- low-density a-InGaZnO$_4$ (ρ = 4.75 g/cm³), In atom (bonded to 5 O; 3.60 Å from the defect) at interstitial H (charge +1; as a hydroxyl; nearest metals In at 2.7 Å, In at 2.8 Å, Zn at 2.9 Å, In at 3.2 Å and In at 3.6 Å): LAK on r2SCAN geometries (remark: such values missed their lab check, which had only other elements; a learned potential made the glass; includes a lasting rearrangement of the glass) quadrupole coupling constant C_Q of ¹¹⁵In 258 MHz